First-principles data

crystal	case	functional	remark	Mn impurity moment [μB]
Mn substituting for Cu at the (211) twin boundary in θ-CuAl2	2.71 at/nm² of solute	GGA-PBEsol	may include another fault beside the boundary; the functionals differ on the solute's moment	1.55
intergranular Mn in bcc Mo (Σ19 (116)[1-10] symmetric tilt boundary)	taking the place of molybdenum atoms, 3.27 solute atoms per square nanometre	r²SCAN	the functionals differ on the solute's moment	2.14
Mn at the Σ7 (111) twist grain boundary in fcc Cu	taking the place of copper atoms, 2.58 solute atoms per square nanometre	GGA-PBEsol	the solute changed the boundary's structure	3.49
Mn at the Σ5 (001) twist grain boundary in fcc Rh	substituting for Rh, 2.77 solute atoms per nm²	DFT-LDA	-	3.39
Mn at the (10-13)[1-210] symmetric tilt grain boundary in hcp Ru	substituting for Ru, 1.5 solute atoms per nm²	DFT-LDA	-	1.94
Mn substituting for Si at the (011) twin boundary in C54 TiSi2	0.88 solute atoms per nm², with a the shortest axis and c the longest	DFT-LDA	the functionals differ on the solute's moment	1.44
Mn substituting for Ru at the Σ5 (310)[001] symmetric tilt grain boundary in CsCl-type RuAl	1.18 solute atoms per nm²	GGA-PBEsol	-	3.27
Mn substituting for Al at the Σ3 (112)[1-10] symmetric tilt grain boundary in CsCl-type NiAl	4.98 solute atoms per nm²	GGA-PBEsol	-	3.12